First-principles data

clean (110) surface of tungsten, surface W atom (bonded to 10 W, and to F of the adsorbate; level with the adsorbate-free surface's top heavy atom; one of 5 alike) beside reacted SF6 (split into FS (on W) and 5 × F (on W)), coverage = 0.88/nm2; r2SCAN+rVV10 (remark: other products may be lower); minimum W–W bond length: 2.62 Å; maximum bond distance r_max(W–W): 3.19 Å; surface–adsorbate W–F bond length: 2.25 Å